Simulation summary

| Formula | Symmetry | Case | Theory | Remark | Result |
|---|---|---|---|---|---|
| gas-phase reaction AlCl(NMe2)2 → Al(NMe2)2 + Cl | - | - | PBE0-D3(BJ) | - | reactant Al-Cl distance to the leaving group 2.104 angstrom; total Wiberg-Mayer bond index to the leaving ligand 0.92; relaxed force constant of the dissociating bond 244 N/m; net Bader charge on the leaving group in the reactant -0.83 e; electronic dissociation energy to unrelaxed fragments 507 kJ/mol |
| cobalt disilicide | #225 | Ag_Co, element-rich limits at μ_i = μ_i(pure element) or where a vacancy formation energy reaches zero, other compounds neglected | PBEsol on r2SCAN geometries | not checked against measurements | Ag impurity formation energy in the Co-rich limit, referenced to bulk Ag 2.89 eV; Ag impurity formation energy in the Si-rich limit, referenced to bulk Ag 1.15 eV |
| the reaction CCHCHCC* → CHCC* + CHC* on Ru(10-15) | - | - | r2SCAN+rVV10//rev-vdW-DF2 | not checked against measurements | surface reaction energy ΔE, each adsorbate in its own cell -0.11 eV |
| clean InN(11-20) surface | - | reaction Si (adatom) + In (top layer) → Si (top layer) + In (adatom) (an adatom's exchange into the top layer), slab model with a 1.40 nm² lateral cell | r2SCAN+rVV10 | - | ZPE correction to the barrier -0.02 eV; zero-point vibrational energy (ZPVE) correction to the reaction energy 0.04 eV |
| amorphous oxide of In and Ga in the atomic ratio 2:1 | - | Ga atom (bonded to 4 O at 1.83 to 1.90 Å), no defects, quench #1 | HSE06 on r2SCAN geometries | such values missed their lab check; a learned potential made the glass | gallium-71 quadrupolar coupling C_Q -16.4 MHz |
| (0001) surface of β-Si3N4 covered by 6.0 NH2 and 6.0 NH per nm² | - | reaction N-Hf(C5H5)(NMe2)2* + NH3 + NH3 → N-Hf(C5H5)(NH2)(NMe2)* + HNMe2 + NH3 (co-reactant's ligand exchange; following N-H* + HfCp(NMe2)3 → N-Hf(C5H5)(NMe2)2* + HNMe2; the grafted Hf is bonded to one NH of the surface), slab model with a 1.50 nm² lateral cell | transition-state theory on HSE06-D3(BJ)//r2SCAN+rVV10 | r2SCAN+rVV10 missed its lab check on barriers | log10[k(100 °C)/s⁻¹], starting from the adsorbed state -1.0; log10[k(200 °C)/s⁻¹], starting from the adsorbed state 1.4; log10[k(300 °C)/s⁻¹], starting from the adsorbed state 3.0; log10[k(400 °C)/s⁻¹], starting from the adsorbed state 4.0 |
| 4H-silicon carbide | - | nearest-neighbor v_Si–H_i pair, 4H polytype, charge -1, spin 1, on the hexagonal site of Si, about C3v symmetry, nucleus: C with 4 Si at 1.88 to 1.90 Å, 2.97 Å from the atom with the most spin, mean of 3 alike | r2SCAN on HSE06 geometries | in a test radical the isotropic part was over 25% off the all-electron value | ¹³C isotropic hyperfine parameter a_iso 5.40 MHz; b(¹³C) (where A∥ = a + 2b) 1.38 MHz |
| calcium- and silicon-codoped wurtzite Al0.67Sc0.33N, with 8.33% and 8.33% of cation sites occupied, respectively | - | fully relaxed, single Al24Sc16Si4Ca4N48 SQS | DFT-LDA | - | longitudinal wave velocity along the c axis at constant electric displacement 8.20 km s⁻¹ |
| amorphous SiO2 (low density) | - | one HCl molecule, at the bottleneck of one simulation cell, within a ring of 8 Si and 8 O, centered 2.79 Å from the nearest atom of the unperturbed glass, shortest contact H···O 1.77 Å | r2SCAN+rVV10 | not checked against measurements; the glass is a bond-switching model; the top is approximate, as no saddle converged | activation energy for permeation, from the gas phase to the top of the easiest path through the glass -0.09 eV; diffusion activation energy E_D (maximum along the most favourable pathway through the glass, measured from the most stable site) 0.37 eV; ZPE correction to the permeation barrier 0.06 eV |
| single interstitial Ru atom in a-TiO2 | - | q = +4, E_F = E_g/2 above the VBM, average of the lowest-energy sites of all cells | r2SCAN meta-GGA | not checked against measurements; a learned potential made the glass | solution energy with respect to elemental bulk Ru -0.64 eV; E_sol (ref. free Ru atom) -6.91 eV |
| gaseous WCl | - | name: tungsten monochloride | ωB97M-V without VV10//ωB97X-D3(BJ) | not checked against measurements | mean static electronic polarizability ⟨α⟩ 10.5 Å^3 |
| Co(0001) (clean surface) | - | surface Co atom (bonded to 9 Co, and to C of the adsorbate; level with the adsorbate-free surface's top heavy atom; one of 6 alike) beside reacted Mo(CO)6 (split into C5MoO5 (on Co) and CO (on Co)), areal coverage of 1.19 per square nanometer | RPBE ΔSCF on r2SCAN+rVV10 geometries | its lab check passed, but had no case like this; other products may be lower; about the mean of a spin-split line | Co 2p3/2 chemical shift referenced to the substrate's own Co 2p3/2 line -0.15 eV |
| dissociative electron capture by gaseous CClI to give CCl⁻ and atomic iodine | - | - | ωB97M-V//ωB97X-D3(BJ) | not checked against measurements | reaction threshold energy from thermochemistry at 0 K 0.67 eV |
| stack of MoSe2, WSe2 and WSe2 (bottom to top) in AbA BcB CbC stacking | - | stacking notation starts at the bottom, capitals mark anions, common in-plane lattice imposed on the layers | rev-vdW-DF2 | not checked against measurements | E_VBM − E_vac (top side) -5.157 eV; conduction band edge E_c relative to the vacuum level on the upper side -4.106 eV |
| polar orthorhombic (Pca21) ZrO2 with N on 3.12% of the anion sites and H on 3.12% of the anion sites | - | zero external stress, Zr32O60N2H2 periodic cell, one domain, index 1 for the long axis and 3 for the polar axis, pointing along P relative to fluorite | DFT-LDA | not checked against measurements | C44 81 GPa; C55 90 GPa; C66 122 GPa |
| homogeneous gas-phase protolytic reaction between TaF5 and HCl producing TaClF4 and HF | - | - | r2SCAN-D4//ωB97X-D3(BJ) | the same calculation in ωB97M-V missed its lab check on activation energies; the saddle lies below the separated products | singlet TS enthalpy relative to isolated reactants (T = 298 K) 5.4 kJ/mol |